Calculated properties

TaTi3C2N2 (space group I4/mmm) by r2SCAN meta-GGA => ΔEf -1.43 eV/atom
intermetallic V4Mo (space group R-3m) by DFT (PBEsol) => volume per atom 13.4 A^3/atom
magnesium scandium silicide MgScSi2 (space group P4/mmm), on the lattice of MgScGe2 by DFT (PBEsol) (remark: without LO-TO splitting) => highest Γ-point phonon frequency 283 cm⁻¹
As2OSeS (space group P1) by r²SCAN+D4 (remark: doubtful) => orientationally averaged effective hole mass (harmonic average) 0.440 m_e
Zr2Cu2GeSiP2 (space group P-4m2) by PET-MAD-S 1.6 (machine-learned potential) => volume per atom 15.5 A^3/atom
lutetium molybdenum silicide LuMo2Si2 (space group I4/mmm) by HSE06 hybrid DFT (remark: without LO-TO splitting) => highest Γ-point phonon frequency 484 cm⁻¹
zirconium nickel silicide ZrNi2Si2 (space group I4/mmm) by PET-OMat-S (machine-learned potential) => lowest optical phonon frequency at Γ (imaginary shown as negative) 162.1 cm⁻¹
ordered SnS1.5Se0.5 (space group P-1), +1.6% biaxial strain in the (100) plane, other dimensions held by PBEsol+D3 => calculated direct band gap 0.808 eV